Q: What does HSE06 hybrid DFT give for hafnium-site magnesium next to hafnium-site silicon in ferroelectric orthorhombic HfO2 (charge -3, spin 1/2, about C1 symmetry, nucleus: Si with 3 O at 1.67 to 1.70 Å, part of the defect and with the most spin) (remark: the electron may be partly the host's own; the isotropic part lacks core polarization)?
A: The isotropic ²⁹Si hyperfine coupling a is -1607 MHz and the axial ²⁹Si hyperfine coupling b (A∥ = a + 2b) is -60.4 MHz.

Task: estimate the HSE06 hybrid DFT result for silicon-site magnesium next to the copper interstitial in α-quartz SiO2 [P3_221, trigonal] (charge +2, spin 3/2, about C1 symmetry, nucleus: Si with 4 O at 1.59 to 1.68 Å, 1.68 Å from the atom with the most spin) (remark: the isotropic part lacks core polarization).
Answer: isotropic ²⁹Si hyperfine coupling a 11.2 MHz and axial ²⁹Si hyperfine coupling b (A∥ = a + 2b) 0.29 MHz

Q: What does r2SCAN on HSE06 geometries give for silicon-site platinum in 4H-SiC [P6_3mc, hexagonal] (4H polytype, charge -1, spin 3/2, on the hexagonal site of Si, about C3v symmetry, nucleus: Si with 4 C at 1.87 to 1.89 Å, 6.19 Å from the atom with the most spin, mean of 3 alike) (remark: the isotropic part lacks core polarization)?
A: The isotropic ²⁹Si hyperfine coupling a is -2.63 MHz and the axial ²⁹Si hyperfine coupling b (A∥ = a + 2b) is -0.20 MHz.

Task: estimate the HSE06 hybrid DFT result for Ti on Hf's site in HfSiO4 [I41/amd] (charge -2, spin 1, about Cs symmetry, nucleus: Si with 4 O at 1.60 to 1.63 Å, 3.53 Å from the atom with the most spin) (remark: the isotropic part lacks core polarization).
Answer: isotropic ²⁹Si hyperfine coupling a -3.55 MHz and axial ²⁹Si hyperfine coupling b (A∥ = a + 2b) 0.36 MHz